H3OBr (R3m): calculated and measured properties

Density
- calculated, DFT-r2SCAN: 2.39 g/cm³
- calculated, HSE06+D3: 2.397 g/cm³
- measured: 2.497 g/cm³ (single crystal, 91 K, X-ray density, X-ray diffraction)

Lattice constant a
- calculated, r2SCAN+D3(BJ): 5.033 Å
- calculated, HSE06+D3: 5.036 Å
- measured: 5.058 Å (single crystal, 91 K, hexagonal axes, X-ray diffraction)